Computed values

crystal & space group & theory & volume per atom [A^3/atom] \\
\hline
orthorhombic VTa2N5 & Pnma & r²SCAN & 11.1 \\
hexagonal HfIn2GeTe6 & P-62m & r2SCAN+rVV10 & 33.2 \\
HfTiSe3 & C2/m & r2SCAN+rVV10 & 22.1 \\
trigonal Sn3AlSb3 & P3m1 & r2SCAN+rVV10 & 29.0 \\